Computed values

crystal  space group  theory  r2SCAN high-frequency relative permittivity
PrRhS3  Pnma, #62  r²SCAN  13.02
MgZnS2  I-42d  r²SCAN  4.50
K2Si2H7  R3, #146  r²SCAN  2.98
ordered Li4Ba1.5Ca1.5Si2N6  P2, #3  r²SCAN  4.98
BaSc2ZrS6  C2/m, #12  r²SCAN  5.57
ZnGeTe2  P3m1, #156  r²SCAN  16.40
RbCu2TaTe2Se2  Ama2  r²SCAN  6.25
Li3Ag4Cd6In7S20  I-4, #82  r²SCAN  6.26
Cs2TeBrClF4  P-1, #2  r²SCAN  2.53
Sr3Mg4ON4  C2/m, #12  r²SCAN  5.01
HgCd2SeS2  Cmc21, #36  r²SCAN  6.80
TlCuCd2S4  Pmn21  r²SCAN  11.16
B7O2N5F2  P21, #4  r²SCAN  2.87
WSb2O6  P21/c, #14  r²SCAN  5.41
BeInAlSiP4  I-4, #82  r²SCAN  8.71
Ca3MgTe4  R-3m, #166  r²SCAN  6.28